Computed values

With HSE06, we obtain for triclinic Ga$_{15}$MoSe$_{40}$ [P1] a calculated band gap of 1.15 eV.

Calculations on orthorhombic Na$_{2}$FeCl$_{4}$ [Pbam] with a search for hops corrected by DFT (r2SCAN+U+rVV10 and a learned potential, which alone relaxed some or all structures) (remark: here with no correction for the supercell's size) yield a chlorine vacancy migration energy for three-dimensional diffusion of 0.817 eV.

With the study of doping limits (r2SCAN, against HSE06's band edges), we obtain for cubic Hg$_{3}$CdTe$_{4}$ [P$\bar{4}$3m] an n-type doping limit below the conduction band minimum of -0.69 eV, a p-type pinning level E$_{pin}$ − E$_{VBM}$ of -0.27 eV and a doping limit (lesser of n-type and p-type) of -0.69 eV.

Calculations on ZnIn2GeN4 [Pc] with HSE06 yield a calculated E$_{g}$^dir of 1.65 eV and a calculated E$_{gap}$ with SO coupling of 1.65 eV.

Calculations on orthorhombic strontium zirconium trioxide [Cmcm] with HSE06 yield an electron complexity factor (HSE06) of 1.5, a minimum eigenvalue of the electron effective mass tensor at the HSE06 level of 0.43 mₑ, a HSE06 electron effective mass along the heaviest direction of 2.89 mₑ, a smallest HSE06 direct gap between the first and second conduction bands near the band edge of 0.12 eV, an assured N$_{v}$*K* for electrons (HSE06) of 1.5 and an assured m*$_{DOS}$,e (HSE06) of 0.80 mₑ.

With r²SCAN, we obtain for Ca3Ge4 [P63/m] a shear elastic modulus of 36 GPa and an elastic modulus (E) of 88 GPa.

Calculations on trigonal Ca$_{7}$GeRu$_{16}$O$_{48}$ [P31m] with r²SCAN yield a maximum local magnetic moment of 1.43 μ_B, a magnetization of 0.00 T and a lowest energy among non-FM spin configurations, referenced to FM of -141 meV per magnetic atom.

With r²SCAN, we obtain for a (010) slab of orthorhombic Y$_{2}$GaAs [Cmcm] (remark: on the Y side of (010), next to Ga and Y) an E$_{a}$(H$_{2}$* dissociation, r2SCAN) of 0.12 eV, a dissociative adsorption barrier of gas-phase H$_{2}$ (r2SCAN) of 0.003 eV, an E$_{FS}$(H$_{2}$ dissociation, adjacent fragments, r²SCAN) of -0.31 eV and a DFT-r2SCAN transition-state energy for bond cleavage in H$_{2}$ of 0.00 eV.

Calculations on orthorhombic NiHfTe$_{2}$ [Cmce] with r2SCAN+rVV10 yield a mass density of 8.39 g/cm3, a ΔE vs. competing phases of 77 meV atom⁻¹, a cohesive energy of 4.88 eV per atom and a density of states at the Fermi energy of 0.17 per eV per atom.

Calculations on α-gallium(III) phosphate [P3$_{1}$21] with r2SCAN+rVV10 yield an E$_{f}$ of -2.35 eV per atom. Experiment gives it a formation enthalpy of -1413 kJ/mol (trigonal).

Calculations on orthorhombic ZrTaNi$_{6}$ [Pmma] with r²SCAN yield a total magnetic moment per atom of 0.00 μB/atom.

Calculations on tetragonal AgMg$_{2}$GaSe$_{4}$ [I$\bar{4}$2m] with HSE06 yield a mean atomic volume of 25.8 Å³ per atom.

Calculations on hexagonal La$_{5}$Ru$_{19}$P$_{12}$ [P$\bar{6}$2m] with r²SCAN yield an E$_{f}$ of -0.89 eV per atom.

With r2SCAN+rVV10, we obtain for a (20$\bar{2}$1) slab of NiAs-type niobium(II) sulfide an electron work function of 3.98 eV.

Calculations on a (331) slab of copper with r2SCAN+rVV10 yield an electron work function of 4.53 eV. In experiments on Cu (Fm-3m), the work function is 4.5 eV (photoelectric).

With r²SCAN, we obtain for Ti3AuN(210) [Pm-3m, #221] an electron work function of 3.59 eV.

Calculations on monoclinic Na$_{6}$Si$_{2}$Se$_{7}$ [C2/c] with r²SCAN yield an E$_{f}$ of -1.10 eV per atom.

Calculations on orthorhombic Sc$_{4}$AsS$_{2}$ [Cmcm] with r²SCAN yield a bulk modulus of 98 GPa.

Calculations on a (012) slab of monoclinic Ni$_{3}$PdSn$_{4}$ [P2$_{1}$/m] (no spin) with r²SCAN yield an electron work function of 4.40 eV.

Calculations on langasite-type Ba$_{3}$Zn$_{3}$(TeO$_{6}$)(PO$_{4}$)$_{2}$ with r2SCAN+rVV10 yield a shear elastic modulus of 37 GPa and an elastic modulus (E) of 99 GPa.

Calculations on monoclinic LaBi$_{3}$Se$_{6}$ [P2$_{1}$/m] with r2SCAN+rVV10 yield a mass density of 7.04 g/cm3, a ΔE vs. competing phases of 3 meV atom⁻¹ and a cohesive energy of 3.72 eV per atom.

Calculations on a copper atom occupying a beryllium lattice site in tetragonal BeZnSi$_{2}$As$_{4}$ [I$\bar{4}$] with the study of a defect (r2SCAN, along one configuration coordinate) yield a full width at half-maximum (FWHM) of the defect-related PL band at room temperature of 0.13 eV.

With r²SCAN, we obtain for cubic iron ditelluride [Pa$\bar{3}$] a mass density of 6.97 g/cm3, a ΔE vs. competing phases of 47 meV atom⁻¹, a cohesive energy of 3.11 eV per atom and a density of states at the Fermi energy of 0.46 per eV per atom. When FeTe2 (Pnnm) is measured, the cohesive energy is 3.02 eV per atom (atomization enthalpy at 298 K, from formation enthalpy). When FeTe2 (frohbergite, Pnnm) is measured, the density is 8.094 g/cm³ (X-ray).

With r2SCAN+D4, we obtain for monoclinic Al$_{2}$Te$_{4}$O$_{11}$ [P2$_{1}$/c] an E$_{f}$ of -1.77 eV per atom.